Computed values

α-cristobalite SiO2(101) with a single-silanol density of 4.9 nm⁻², band of the Si-O stretch of OH bonded to Si (mixed with the motion of the slab's own bonds; one mode per cell) at the reacting site after the step O-MoCl3(OH)* + H2O → O-MoCl2(OH)2* + HCl (earlier: MoCl5 binds at O-H and loses Cl as HCl, then H2O replaces the grafted group's Cl with OH, releasing HCl), computational cell 1.6 nm² in area
functional: PBEsol
remark: the product may have lower forms
average length of the stretching bonds: 1.629 Å